Computed values

formula & space group & system & method & remark & result & measured \\
\hline
In2CS & P3m1 & (11-20) facet, 5.7 Å slab & PBEsol & - & surface energy 0.92 J/m² & - \\
CuPt-ordered Ga2PAs & R3m & (11-20) surface, 8.0 Å film & WC & - & electron affinity 4.06 eV & - \\
InGa2As2Bi & P3m1 & - & PBE & - & lattice constant a 4.285 Å; lattice constant c 10.88 Å; density 5.887 g/cm³; mean distance to the nearest neighbour 2.610 Å; shortest distance between two atoms 2.518 Å & - \\
NbMo3Te8 & Pm & - & PBE+D3(BJ) & - & density 7.953 g/cm³; mean distance to the nearest neighbour 2.741 Å; lattice constant a 6.404 Å; lattice constant b 3.489 Å; lattice constant c 13.13 Å; β of the conventional cell 94.28 ° & - \\
GeSi3 & Imm2 & (010) facet, hydrogen-terminated film, 12.8 Å thick & rev-vdW-DF2 & - & surface energy relative to the bulk and H2 molecules 0.354 J/m² & - \\
Zn3Cd2HgS6 & Pm & - & MACE-MPA-0+D3(BJ) (machine-learned potential) & - & transverse speed of sound in a polycrystal 2.059 km/s; elastic Debye temperature 245.0 K & - \\
ScTaGa2Si2 & C2 & (100) facet, 6.7 Å slab & PET-OMAD-S (machine-learned potential) & doubtful: the cell's symmetry or starting geometry may have kept it from a lower structure & surface energy 1.40 J/m² & - \\
ZrTi5O6 & P-6 & - & PBE & - & formation energy -2.58 eV per atom & - \\
pyrite-type palladium diselenide & - & (100) facet, 12.4 Å slab & PBE & - & density of states within about 0.2 eV of the Fermi level 0.456 states/eV per atom & - \\
Nb3Al5 & Pmmm & In substituting for Al (site 1 of 4), 1 in 20 & PBEsol & - & lattice constant a 3.852 Å; lattice constant b 4.063 Å; lattice constant c 8.285 Å; mean distance from the doped site to its 12 nearest neighbours 2.920 Å; change in volume per atom 1.069 % & - \\
Ta4WC5 & R-3m & boron atom occupying a carbon lattice site (B_C) (site 2 of 3), 1/20 substitution & r2SCAN & - & density of states within about 0.4 eV of the Fermi level 0.330 states/eV per atom & - \\
ZrTiN2 & P3m1 & - & optB86b-vdW & - & density of states within about 0.4 eV of the Fermi level 0.297 states/eV per atom & - \\
W2P3N & Cm & - & PBEsol & - & shear modulus (Hill average) 93.25 GPa; Young's modulus (Hill average) 241.5 GPa; highest zone-centre vibration of the computed cell 688.9 cm⁻¹; energy of mixing from WN2 and WP2 in the P-6m2 structure 166.3 meV/atom; Poisson's ratio (Hill average) 0.295; longitudinal speed of sound in a polycrystal 5.905 km/s & - \\
In4Te2SeS & P3m1 & neutral indium on the selenium site (In_Se), 32-atom cell, chemical potentials of the pure elements & PET-OMat-S+D3(BJ) (machine-learned potential) & - & formation energy 2.51 eV & - \\
GeSi3O8 & C2 & neutral germanium on the silicon site (Ge_Si) (site 1 of 2), 24-atom cell, chemical potentials of the pure elements & LDA & - & formation energy 3.82 eV & - \\
cubic indium phosphide & F-43m & (110) facet, 8.4 Å slab & LDA & - & ionization potential 5.41 eV & ionisation energy = 5.69 eV ((110) face, photothreshold) \\